Cd2SeS (P-4m2) was studied in PET-OMat-S (machine-learned potential), where its alloy formation enthalpy from the F-43m parent compounds CdS and CdSe equals 5.672 meV/atom. Cd4SeS3 (P-43m) was studied in LDA, where its alloy formation enthalpy from the F-43m parent compounds CdS and CdSe equals 3.886 meV/atom. Within SCAN, Cd4Se3S (P-43m) (remark: doubtful: it includes the strain energy of another functional's geometry) is found to have an alloy formation enthalpy from the F-43m parent compounds CdS and CdSe of 4.342 meV/atom.